When Co₃ZnGa₃ intermetallic in Ia3̄d is calculated with r2SCAN, the volume is 12.8 Å³ per atom. We ran r2SCAN on Ca₂MgO₃ (calcium magnesium oxide) in Cmc2₁ and found that its volume is 12.9 Å³ per atom. We ran HSE06 on LiLu(NO3)4 in I-4 and found that its volume is 28.6 Å³ per atom. We ran r2SCAN on Ta₃Ni₂Ga intermetallic in Cmcm and found that its net magnetic moment is 0.00 μB per atom.